reaction Ru(chd)(CO)* → Ru(chd)* + CO* on Al/Ru-terminated RuAl(110), chd: 1,3-cyclohexadiene / rev-vdW-DF2 / breaking Ru-C bond distance at the TS: 2.80 Å / magnitude of the TS imaginary frequency with the slab atoms held fixed: 112 cm⁻¹ / q_ads(TS), net Bader charge: -0.69 e / E_ZPE(TS) − E_ZPE(IS): -0.01 eV
the reaction CH3NCH2* → CH3NCH* + H* on Al-terminated D023-ZrAl3(110) / optB88-vdW//rev-vdW-DF2 (remark: not checked against measurements) / reaction energy at infinite separation of the adsorbed species: -0.17 eV
non-crystalline In–Ga–Zn oxide with [In]:[Ga]:[Zn] = 3:1:1, O atom (bonded to 4 In; 2.32 Å from the defect) at an O vacancy holding one H (charge +1; as H on metal; the missing O was bonded to 4 In; nearest metals In at 2.1 Å, In at 2.3 Å, In at 2.3 Å, In at 2.5 Å and In at 3.1 Å) / HSE06 on r2SCAN geometries (remark: such values missed their lab check; a learned potential made the glass) / ¹⁷O C_Q: 1.62 MHz
layered hexagonal phase of AlN containing calcium at 16.7% and hafnium at 16.7% of the cation sites, constrained to stay flat, wz (0001) in-plane lattice, ε_∥ = +1%, 1 SQS, Al32Ca8Hf8N48 / PBEsol (remark: not checked against measurements) / unit-cell dimension a: 3.336 Å / unit-cell edge c: 4.564 Å
planar-constrained hexagonal h-AlN doped with Hf on 6.25% of cation sites and charge-balanced by 2.08% cation vacancies, wz (0001) in-plane lattice, ε_∥ = -2%, 1 SQS, Al44Hf3N48 / r2SCAN+rVV10 (remark: not checked against measurements) / unit-cell dimension a: 3.076 Å / unit-cell edge c: 4.622 Å
In-Zn-O in the amorphous phase (In:Zn at. ratio 1:1), Zn atom (bonded to 4 O at 1.90 to 2.00 Å), quenched, defect-free, sample ID 6 / HSE06 on r2SCAN geometries (remark: such values missed their lab check; a learned potential made the glass) / ⁶⁷Zn NMR quadrupolar coupling parameter C_Q: 17.8 MHz
Ru substituting for Al at the coincidence interface of Al3Sc(111) with two sheets of graphene, substituting for Al 2.4 Å from the interface plane, one solute atom per 0.87 nm², matched at 3:16 surface cells, rotated by 30°, graphene strained by 1.8% and 1.8% / r2SCAN+rVV10 (remark: not checked against measurements; an idealized interface, with no sites tried inside the graphene; an atom of the other material was displaced; the solute relaxes over 1 Å off that site) / ΔE_seg from a substitutional site in bulk Al3Sc (negative = attractive): 0.08 eV
α-cristobalite SiO2(101) with 4.9 single silanols per nm², band of the antisymmetric C-H stretch of CH2 bonded to two C (2 modes per cell) at the reacting site after the step O-H* + Ir(MeCp)(chd) → O-Ir(chd)* + MeCpH (chd = 1,3-cyclohexadiene), 1.6 nm² cell / PBEsol (remark: not checked against measurements; the product may have lower forms) / absolute IR intensity A per cell (E-field perpendicular to the surface): 4.9 km/mol
bare Ge(100), with buckled dimers (p(2×2)), surface Ge atom (bonded to 3 Ge, and to C of the adsorbate; 0.3 Å below the adsorbate-free surface's top heavy atom; Ge-Ge 2.50 to 2.63 Å, Ge-adsorbate C 1.98 Å) beside the adsorbed product of the step ZnEt* → Zn* + Et* (earlier: ZnEt2 dissociates at its bond to Et), coverage 0.78 per nm² / HSE06 ΔSCF on r2SCAN+rVV10 geometries (remark: its lab check passed, but had no case like this; a 3p hole stands in for the 3d one; the product may have lower forms) / E_B(Ge 3d5/2) (adsorbate-free surface E_vac = 0, calibrated to one experimental line): 33.95 eV / Ge 3d5/2 binding energy shift relative to the substrate peak: 0.13 eV
β-Si3N4(10-10) with 4.5 NH2 and 4.5 NH per nm², after replacing 0.8 NH2 per nm² by Cl, reaction NH2(surface) + 1/2 Cl2(g) → Cl(surface) + 1/2 N2(g) + H2(g), 1.32 nm² cell / RPBE//r2SCAN+rVV10 (remark: not checked against measurements) / mean energy of reaction for building up this coverage from zero: -0.46 eV
orthorhombic dinickel silicide (Pnma, #62), freestanding [010]-oriented nanowire, 0.57 nm in diameter,, 9 atoms per unit cell, composition Ni6Si3 / RPBE on rescaled r2SCAN geometries (remark: functionals differ widely on its moments) / maximum atomic magnetic moment: 0.18 Bohr magnetons / minimum local magnetic moment (negative if antiparallel to the largest): -0.01 Bohr magnetons / net total of the atom-resolved magnetic moments (9-atom cell): 0.46 Bohr magnetons
hydroxylated m-HfO2(-111) with 2.3 terminal OH, 2.3 bridging OH and 2.3 H2O per nm², C atom (in C2H5Zn; bonded to 3 H and C) of the adsorbed product of the step O-H* + ZnEt2 → O-ZnEt* + C2H6, adsorbate coverage of 0.76 per nm² / r2SCAN ΔSCF on r2SCAN+rVV10 geometries (remark: its lab check passed, but had no case like this; the product may have lower forms) / E_B(C 1s) (adsorbate-free surface E_vac = 0, calibrated to one experimental line): 289.45 eV
untwisted (0°) bilayer of CdCl2 atop ZrSe2 under in-plane interlayer translation from AbC AbC to AbC BcA, atomic planes listed from the bottom, A/B/C for anions, layers strained to share one in-plane unit cell / HSE06-D3(BJ) on r2SCAN+rVV10 geometries (remark: not checked against measurements) / change in the electrostatic potential discontinuity, top-side minus bottom-side vacuum: -34.6 mV / switchable 2D polarization (half the absolute change in out-of-plane dipole moment per unit area): 0.153 pC/m
In-Ga-O in the amorphous phase (In:Ga at. ratio 1:5), O atom (neighbours Ga at 1.79 Å (which has 3 O), Ga at 1.84 Å (5 O), Ga at 2.22 Å (5 O); 4.27 Å from the defect) at an O vacancy holding one H (charge 0; as H on metal; the missing O was bonded to 4 Ga; nearest metals Ga at 1.9 Å, Ga at 2.1 Å, Ga at 2.5 Å, Ga at 2.5 Å and Ga at 2.6 Å) / r2SCAN (remark: not checked against measurements; a learned potential made the glass; it may ionize in a larger cell; this form is never the stable one in HSE06) / ¹⁷O isotropic hyperfine coupling constant: -77.7 MHz / ¹⁷O hyperfine tensor eigenvalue closest to zero: -68.0 MHz / ¹⁷O hyperfine coupling A_yy (intermediate-magnitude principal value): -68.3 MHz / largest-magnitude ¹⁷O A-tensor principal component: -96.6 MHz
reaction Ru(cymene)(tmm)* → Ru(cyclo[C(CH(CH3)2)CHCHC(CH2)CHCH])(tmm)* + H* on Ru(0001) precovered with 7.5 NH per nm², 1.59 nm² cell, cymene: p-cymene, tmm: trimethylenemethane / RPBE//rev-vdW-DF2 (remark: the layer has a lower arrangement that the search missed; the reactant is unbound in this method, so this means little) / barrier height from the adsorbed reactant to the transition state: 2.54 eV
Ga vacancy near the GaN(0001)/Al2SiO5 interface, 6.1 Å into the GaN from interface 1 (Ga-face (0001) GaN against Al2SiO5), site bonded to 4 N / HISS (remark: one site in one model; the same calculation in HSE06 missed its lab check) / thermodynamic charge transition level ε(0/-1) referenced to the GaN valence band maximum: 1.68 eV / thermodynamic charge transition level ε(-1/-2) referenced to the GaN valence band maximum: 2.29 eV / thermodynamic charge transition level ε(-2/-3) referenced to the GaN valence band maximum: 2.74 eV